Simulation summary

gas-phase dissociative ionization e⁻ + AgCl(CNMe) → AgCl + CNMe⁺ + 2 e⁻, CNMe: methyl isocyanide
functional: CCSD(T)//ωB97X-D3(BJ)
remark: not checked against measurements
Eth (thermochemical, 0 K): 12.97 eV

reaction In(NH3)(g) + e⁻ → In⁻(g) + NH3(g)
functional: ωB97M-V//ωB97X-D3(BJ)
remark: not checked against measurements; an atom's spin-orbit lowering may be too small
Eth (thermochemical, 0 K): 0.00 eV

gas-phase dissociative ionization e⁻ + BH3(SMe2) → BH2(SMe2) + H⁺ + 2 e⁻
functional: PBE0-D3(BJ)//ωB97X-D3(BJ)
remark: not checked against measurements
Eth (thermochemical, 0 K): 17.48 eV

gas-phase dissociative ionization e⁻ + MoCpF2 → MoF2 + Cp⁺ + 2 e⁻
functional: ωB97M-V//ωB97X-D3(BJ)
remark: not checked against measurements; a ground state's spin is unsure
Eth (thermochemical, 0 K): 11.89 eV

the gas-phase dissociative electron attachment e⁻ + AlMe3(NCMe) → AlMe3⁻ + MeCN, NCMe: acetonitrile
functional: CCSD(T)//ωB97X-D3(BJ)
remark: not checked against measurements
Eth (thermochemical, 0 K): 0.76 eV

the gas-phase dissociative electron attachment e⁻ + Hf(CF3)Cl3 → Hf(CF3)Cl2 + Cl⁻
functional: ωB97M-V//ωB97X-D3(BJ)
remark: not checked against measurements
Eth (thermochemical, 0 K): 1.82 eV

gas-phase dissociative electron attachment e⁻ + Ru(Me-amd)(CO)2 → Ru(CO)2 + Me-amd⁻, Me-amd: N,N'-dimethylacetamidinato
functional: PBE0-D3(BJ)//ωB97X-D3(BJ)
remark: not checked against measurements
Eth (thermochemical, 0 K): 2.39 eV

gas-phase ion-pair formation e⁻ + Ni(CO)(N2) → Ni(N2)⁻ (as loosely held pieces) + CO⁺ + e⁻
functional: CCSD(T)//ωB97X-D3(BJ)
remark: not checked against measurements; some of this molecule's thresholds have a large triples correction
Eth (thermochemical, 0 K): 15.96 eV

gas-phase dissociative electron attachment e⁻ + iPrCpH → iPrCp + H⁻, parent molecule: 1-isopropylcyclopentadiene
functional: ωB97M-V//ωB97X-D3(BJ)
remark: not checked against measurements
Eth (thermochemical, 0 K): 2.63 eV

gas-phase dissociative ionization e⁻ + MgCl(OMe) → MgCl⁺ + OCH3 + 2 e⁻
functional: CCSD(T)//ωB97X-D3(BJ)
remark: not checked against measurements
Eth (thermochemical, 0 K): 11.86 eV

the gas-phase dissociative electron attachment e⁻ + SnH3(NCO) → SnH3⁻ + NCO
functional: ωB97M-V//ωB97X-D3(BJ)
remark: not checked against measurements
Eth (thermochemical, 0 K): 2.01 eV

the gas-phase dissociative electron attachment e⁻ + Si(GeH3)F3 → Si(GeH3)F2⁻ + F
functional: PBE0-D3(BJ)//ωB97X-D3(BJ)
remark: not checked against measurements
Eth (thermochemical, 0 K): 4.53 eV

reaction SiFClI(g) + e⁻ → SiFI⁺(g) + Cl(g) + 2e⁻
functional: CCSD(T)//ωB97X-D3(BJ)
remark: not checked against measurements
Eth (thermochemical, 0 K): 12.22 eV

the gas-phase dissociative electron attachment e⁻ + SiH3Et → SiH3⁻ + C2H5
functional: PBE0-D3(BJ)//ωB97X-D3(BJ)
remark: not checked against measurements
Eth (thermochemical, 0 K): 2.11 eV

dissociative electron ionisation of an isolated FeF molecule (products: Fe, F⁺, 2 e⁻)
functional: ωB97M-V//ωB97X-D3(BJ)
remark: not checked against measurements; a ground state's spin is unsure
Eth (thermochemical, 0 K): 21.92 eV

gas-phase dissociative ionization e⁻ + HfCl3(OEt) → HfCl2(OEt)⁺ + Cl + 2 e⁻
functional: ωB97M-V//ωB97X-D3(BJ)
remark: not checked against measurements
Eth (thermochemical, 0 K): 12.34 eV